DFT results

r²SCAN predicts that an O atom (bonded to 1 In and 3 Zn; 3.95 Å from the defect) at interstitial H (charge -1; as a hydroxyl; nearest metals Zn at 2.5 Å, Ga at 2.6 Å, Ga at 2.6 Å, Zn at 2.7 Å and In at 3.0 Å) in am-InGaZnO4 (remark: not checked against measurements; a learned potential made the glass; it may ionize in a larger cell; metals trap two of the electrons, and in HSE06 such forms are almost never as stable as charge +1; includes a lasting rearrangement of the glass; without the cell's charged background, about 0.2 eV higher per unit of positive charge; with the core hole its sign may differ) has an initial-state O 1s core-level binding energy shift relative to the O average in the defect-free film of -0.14 eV and a ΔEB(O 1s, initial state) with respect to the same site in the defect-free cell of -0.05 eV.